Calculated properties

substrate-free HfO$_2$ film 6 cation layers thick, cut parallel to the (111) plane of the monoclinic P21/c crystal, aluminum doping in the innermost layers, 2 Al in place of Hf plus 1 O vacancy per 49 Å², bare surfaces
functional: PBEsol on r2SCAN+rVV10 geometries
remark: not checked against measurements
ΔE$_{sol}$ vs. corundum and monoclinic HfO$_2$: 1.479 eV per Al
magnitude of the doping-induced change in the vacuum-level step: 0.44 eV

vacuum-separated ZrO$_2$ (101) slab containing 6 cation planes and constructed from the tetragonal structure (space group P42/nmc), hkl in the 3.6 × 3.6 × 5.2 Å setting, 1×2 supercell, unpassivated, 2 Al-substituted Zr sites and 1 O vacancy per 91 Å² cell, dopants in the centre of the film
functional: one-shot HSE06 on r2SCAN+rVV10 orbitals and geometries
remark: not checked against measurements
ΔE$_{sol}$ vs. corundum and monoclinic ZrO$_2$: 0.893 eV per Al

freestanding (110)-oriented rutile TiO$_2$ (P42/mnm) film 6 cation layers thick, (2×1) slab cell, clean, 1 Al-for-Ti and 1 F-for-O substitutions per 38 Å² surface unit cell, dopants in the subsurface cation layer (second from the surface)
functional: one-shot HSE06 on r2SCAN+rVV10 orbitals and geometries
remark: not checked against measurements
solution energy (taking up corundum and HF and giving off rutile TiO2 and H2O): -0.510 eV per Al